First-principles data

Formula, Space group, Case, Method, Remark, ¹⁷O A-tensor eigenvalue of smallest magnitude [MHz], ¹⁷O A-tensor eigenvalue of intermediate magnitude [MHz], ¹⁷O principal hyperfine coupling constant (largest in magnitude) [MHz], A_iso^core(¹⁷O) [MHz]
theta-Al2O3, -, "H_i–N_O center, charge +1, spin 1/2, on the O site with 3 Al at a mean 1.79 Å, about C1 symmetry, nucleus: O with 3 Al at 1.75 to 1.87 Å, 2.9 Å from the atom with the most spin", DFT-HSE06, this charge is never the stable one, -0.01, 0.01, -11.2, 2.83
HfZrO4, "Pc, no. 7", "F_O–Al_Hf center, polar orthorhombic phase, Hf and Zr in alternate (001) planes, charge -1, spin 1/2, on the O site with 2 Hf and 1 Zr at a mean 2.11 Å, about C1 symmetry, nucleus: O with 2 Hf at 2.03 to 2.16 Å and 1 Zr at 2.12 Å, 3.51 Å from the atom with the most spin", DFT-HSE06, -, -17.9, -18.0, -28.1, 2.29
HfO2, Pca21, "Al on Hf's site next to Si on Hf's site, charge 0, spin 1/2, about C1 symmetry, nucleus: O with 1 Si at 1.66 Å and 2 Hf at 2.19 to 2.34 Å, 2.57 Å from the atom with the most spin", DFT-HSE06, "a lower, rearranged state exists; the electron may be partly the host's own", -5.03, -5.32, -36.6, 8.47
monoclinic ZrO2, -, "Ge_Zr–Cl_O center, charge 0, spin 1/2, on the O site with 3 Zr at a mean 2.09 Å, about C1 symmetry, nucleus: O with 3 Zr at 2.13 to 2.28 Å and 1 Ge at 2.16 Å, 2.16 Å from the atom with the most spin", DFT-HSE06, this charge is never the stable one, -88.4, -88.7, -134, 11.4
anatase TiO2, I41/amd, "Co on Ti's site, charge +1, spin 1, about Cs symmetry, nucleus: O with 1 Co at 1.90 Å and 2 Ti at 1.92 to 1.98 Å, 1.9 Å from the atom with the most spin, mean of 2 alike", DFT-HSE06, "a lower, rearranged state exists", -2.41, 2.73, -6.50, -1.18
cubic Y2O3, -, "H_i–Ge_Y center, charge -1, spin 1/2, on the Y site with 6 O at a mean 2.28 Å, about C1 symmetry, nucleus: O with 3 Y at 2.17 to 2.24 Å, 3.18 Å from the atom with the most spin", DFT-HSE06, this charge is never the stable one, -6.98, -7.11, -15.2, 2.06